Simulation summary

Task: estimate the hybrid DFT (HSE06) result for trigonal B₃PAsSb [#156].
Answer: calculated smallest direct gap 2.267 eV